DFT results

PBEsol predicts that Ba2Si3O8(100) [P2_1/c] (12.4 Å slab) has a surface energy per unit area of 0.6 J/m^2.

r2SCAN+SOC gives VCsCl6 [F-43m] (remark: doubtful: it includes the strain energy of another functional's geometry) a formation energy from the elements of -1.5 eV per atom.

r2SCAN+D3(BJ) predicts that ordered Sn0.75Ge0.25SSe [P2/m] has a lattice constant a of 6.126 Å, a unit-cell parameter b of 3.685 Å and a lattice constant c of 12.74 Å.

PBEsol gives a neutral He interstitial in Si [P21/m] (36-atom cell, from the pure elements) an E_form of 0.2 eV.

PET-OMat-S (machine-learned potential) predicts that Ni3CoSc4(110) [P4/mmm] (6.6 Å slab) has a surface energy per unit area of 1.3 J/m^2.

HISS predicts that In substituting for Ca in CaCu2O3 [Pmmn] (1 in 8) has a density of states N(E) averaged over approximately E_F ± 0.4 eV of 0.208 states/eV per atom.

r²SCAN predicts that the (010) surface of KGeF3 [P21/m] (11.2 Å film) has an EA of 1.4 eV.

HSE06 predicts that a hafnium dopant on a tin site (HfSn) in rock-salt SnTe (substituted fraction x = 1/16) (remark: doubtful: it includes the strain energy of another functional's geometry) has a substitutional energy of 0.4 eV.

r²SCAN predicts that Al3Rh(0001) [P6_3/mmc] (11.6 Å slab) has a density of states N(E) averaged over approximately E_F ± 0.2 eV of 0.508 states/eV per atom.

SevenNet-l3i5 (machine-learned potential) predicts that a neutral zirconium vacancy (VZr) (site 1 of 3) in ordered Zr1.5Ti1.5TaSi4 [Pm] (32 atoms per supercell, pure elements as reference) has an E_form of 3.6 eV.

PBEsol gives Co2AlSi [P4/mmm] a K_0 of 211 GPa.

PET-OMat-S (machine-learned potential) predicts that Pd6SnSb2 [P-62m] has a C44 of 42.47 GPa, a Poisson's ratio from the Hill-averaged bulk and shear moduli of 0.373, a speed of sound (longitudinal, polycrystalline) of 4.101 km s⁻¹, a polycrystalline shear wave velocity of 1.847 km s⁻¹ and an elastic Debye temperature θ_D of 238.4 K.

HSE06 gives Ti8C2N3(110) [C2/m] (15.3 Å slab) (remark: doubtful: it includes the strain energy of another functional's geometry) a surface energy per unit area of 2.6 J/m^2.

HSE06 gives a neutral Sc-on-Mg antisite in MgScCu4 [F-43m] (48-atom cell) a density of states N(E) averaged over approximately E_F ± 0.4 eV of 0.398 states/eV per atom.

DSH gives a neutral tellurium vacancy (VTe) in ScTeI [P3m1] (supercell size: 27 atoms) (remark: doubtful: a hybrid seldom loses a moment, so this one has probably kept a false state from its start) a calculated largest energy gap near the Fermi level of 1.542 eV, a total spin magnetic moment of the cell of 0.000 μB and a maximum site-projected spin moment of 0.037 μB.

HSEsol predicts that a phosphorus dopant on a selenium site (PSe) (site 1 of 7) in ReW3Se7Te [Pm] (doped with 7.14% phosphorus) has a density of states N(E) averaged over approximately E_F ± 0.4 eV of 0.129 states/eV per atom.

r²SCAN predicts that an indium dopant on a germanium site (InGe) in TiNa2GeO5 [P4/nmm] (substituted fraction x = 1/4) has a total spin magnetic moment of the cell of 1 μB and a maximum site-projected spin moment of 0.097 μB.

B3PW91 predicts that Ca2Sn2Se3S [I4/mmm] has a volume of 26 Å3/atom.

MACE-MPA-0 (machine-learned potential) gives a hafnium dopant on a niobium site (HfNb) (3-fold site) in Nb4Ba5O15 [P-3m1] (substituted fraction x = 1/4) a substitutional energy of -0.5 eV.

LDA gives MoTaS4 [P-6m2] a density of states N(E) averaged over approximately E_F ± 0.4 eV of 0.348 states/eV per atom.

PBEsol gives Sn4AuIr(101) [P4/mmm] (15.0 Å slab) a work function φ of 4.2 eV.

HISS gives an aluminum dopant on a silicon site (AlSi) in Ga2Ba3Si2 [C2/m] (substituted fraction x = 1/10) a density of states N(E) averaged over approximately E_F ± 0.4 eV of 0.311 states/eV per atom.

MACE-MPA-0 (machine-learned potential) gives AlIr2NbCa [F222] a volume of 19 Å3/atom.

r²SCAN gives Lu4CO3 [Pm-3m] a density of states N(E) averaged over approximately E_F ± 0.4 eV of 0.246 states/eV per atom.